formula & symmetry & functional & result \\
\hline
K2MoO4 & C2/m & r2SCAN meta-GGA & m$_h$* at 24° from [101] 3.2 m0; m$_h$* at 6° from [10$\bar{1}$] 3.9 m0; hole effective mass along [010] 6.2 m0 \\
Cs6CaS4 & P63mc & r2SCAN+rVV10 & hole effective mass in the ab plane 1.7 m0; hole eff. mass (c direction) 1.9 m0 \\
CdTl$_3$Li$_3$Cl$_8$ & R$\bar{3}$m & r2SCAN+rVV10 & hole effective mass in the ab plane 3.0 m0; hole eff. mass (c direction) 0.38 m0 \\
V$_6$O$_5$F$_{19}$ & Cm & r2SCAN+U+rVV10 & m*$_h$ (∥ [10$\bar{1}$]) 6.7 m0; m*$_h$ (∥ [101]) 14 m0 \\
C$_{14}$H$_{10}$N$_2$ & P2$_1$/c & r2SCAN+rVV10 & effective mass of holes at 18° to the bc-plane normal 4.5 m0; hole mass 18° off the c-axis 6.5 m0; hole effective mass along [010] 9.7 m0 \\
C$_{10}$H$_{10}$Cl$_2$N$_2$Si & P$\bar{1}$ & r2SCAN+rVV10 & m$_h$* at 14° from [111] 8.4 m0; m$_h$* at 27° from [11$\bar{1}$] 14 m0; effective hole mass at 15 degrees from the direction perpendicular to the a–c plane 32 m0 \\
PdLu$_2$BaO$_5$ & P4/mbm & r2SCAN meta-GGA & hole effective mass in the ab plane 3.2 m0; hole eff. mass (c direction) 2.3 m0 \\
CrNaK$_2$O$_4$ & I$\bar{4}$ & r2SCAN+U & hole effective mass in the ab plane 16 m0; hole eff. mass (c direction) 15 m0 \\
C$_{14}$H$_8$N$_2$O$_6$U & P$\bar{1}$ & r2SCAN+rVV10 & m$_h$* at 6° from [110] 6.2 m0; m*$_h$ (∥ [1$\bar{1}$0]) 16 m0 \\
C$_6$H$_{12}$F$_6$N$_2$OSi & P2$_1$ & r2SCAN+rVV10 & hole mass 3° off the c-axis 5.8 m0; hole effective mass along [010] 20 m0; effective mass of holes at 3° to the bc-plane normal 45 m0 \\
Sc$_2$Ra$_3$O$_5$F$_2$ & I4/mmm & r2SCAN meta-GGA & hole effective mass in the ab plane 1.5 m0 \\
CoBaO$_3$ & Cmcm & r2SCAN+U & hole eff. mass (c direction) 5.6 m0; hole effective mass along [010] 10 m0; m$_h$* (∥ a) 31 m0 \\
PdSO$_4$ & C2/c & r2SCAN meta-GGA & hole mass 9° off the c-axis 2.7 m0; hole effective mass along [010] 6.7 m0; effective mass of holes at 9° to the bc-plane normal 14 m0 \\
Rb2HgMnBr6 & C2/m & r2SCAN+U+rVV10 & hole effective mass along [010] 0.37 m0; hole effective mass m$_h$* normal to the (001) plane 0.45 m0 \\
BiBa$_6$As$_2$P & P2$_1$/c & r2SCAN+rVV10 & hole effective mass along [010] 2.0 m0; m$_h$* (∥ a) 2.4 m0; hole effective mass m$_h$* normal to the (001) plane 8.1 m0 \\
ordered Cs$_{0.75}$K$_{0.25}$Se & Immm & r2SCAN+rVV10 & hole effective mass along [010] 1.8 m0; hole eff. mass (c direction) 3.1 m0; m$_h$* (∥ a) 5.2 m0 \\
Sr2(SO3)(SO4) & Cm & r2SCAN meta-GGA & effective mass of holes at 14° to the bc-plane normal 9.7 m0; hole effective mass along [010] 16 m0; hole mass 14° off the c-axis 26 m0 \\
Ti$_3$Ca$_2$O$_8$ & C2/m & r2SCAN meta-GGA & hole mass 2° off the c-axis 2.0 m0; hole effective mass along [010] 2.7 m0; effective mass of holes at 2° to the bc-plane normal 2.7 m0 \\
Br$_3$CdPZn$_2$ & Pm & r2SCAN+rVV10 & hole effective mass along [010] 0.19 m0; hole mass 5° off the c-axis 2.9 m0; effective mass of holes at 5° to the bc-plane normal 3.5 m0 \\
RbLiUCl5 & C2/c & r2SCAN+U & hole eff. mass (c direction) 8.5 m0 \\
C2H7NO2S & P21/c & r2SCAN+rVV10 & hole effective mass along [010] 1.8 m0; hole effective mass at 12° from the a axis 7.9 m0; effective hole mass along a direction tilted 12° from the normal to the a–b plane 32 m0 \\
AgNa$_2$F$_4$ & P2$_1$/c & r2SCAN meta-GGA & m$_h$* at 29° from [101] 9.3 m0 \\
Cs3H2I3 & P-1 & r2SCAN+rVV10 & hole effective mass at 10° from the a axis 1.1 m0; m$_h$* at 27° from [111] 4.3 m0; m$_h$* at 9° from [01$\bar{1}$] 20 m0 \\
Ba5(O2)(PO4)3 & P63/m & r2SCAN meta-GGA & hole eff. mass (c direction) 18 m0 \\
CoLiPO$_4$ & C2/c & r2SCAN+U & hole mass 4° off the c-axis 2.8 m0; hole effective mass along [010] 3.3 m0; effective mass of holes at 4° to the bc-plane normal 20 m0 \\
C$_{12}$H$_9$Cl$_2$N$_5$OZn$_2$ & C2/c & r2SCAN+rVV10 & hole eff. mass (c direction) 2.1 m0; hole effective mass along [010] 30 m0 \\
Pb$_3$GeBr$_6$Cl$_2$ & C2/m & r2SCAN+rVV10 & hole effective mass along [010] 0.78 m0; effective hole mass along a direction tilted 19° from the normal to the a–b plane 0.87 m0; hole effective mass at 19° from the a axis 2.6 m0 \\
TiCrO$_4$ & C2/m & r2SCAN+U & hole effective mass along [010] 3.6 m0; effective mass of holes at 2° to the bc-plane normal 3.6 m0; hole mass 2° off the c-axis 11 m0 \\
NaTlBaO3 & C2/c & r2SCAN meta-GGA & hole mass 17° off the c-axis 1.4 m0; hole effective mass along [010] 4.0 m0; effective mass of holes at 17° to the bc-plane normal 14 m0 \\
SnAlKS$_4$ & I$\bar{4}$ & r2SCAN+rVV10 & hole effective mass in the ab plane 5.4 m0; hole eff. mass (c direction) 4.2 m0 \\
VRb$_3$O$_3$S & P2$_1$/m & r2SCAN meta-GGA & hole effective mass along [010] 6.3 m0; hole effective mass at 21° from the a axis 48 m0 \\
C$_3$H$_4$BrN$_3$O$_3$Pb & Pna2$_1$ & r2SCAN+rVV10 & hole eff. mass (c direction) 0.90 m0; m$_h$* (∥ a) 5.5 m0; hole effective mass along [010] 26 m0 \\